First-principles data

r2SCAN+rVV10 run on cubic K₂TlBiSe₃ (P2₁3), (201)-oriented surface finished: E_surf = 0.4 J/m^2
r2SCAN run on monoclinic K₂BeSiS₄ (C2/c) finished: shear modulus G = 20 GPa, Young's modulus (Y) = 51 GPa
r2SCAN run on orthorhombic LiReO₃ (Pccn) finished: formation enthalpy = -1.8 eV/atom
r2SCAN+rVV10 run on monoclinic Nb₃WS₈ (Pm) finished: V/N = 20 Å³ per atom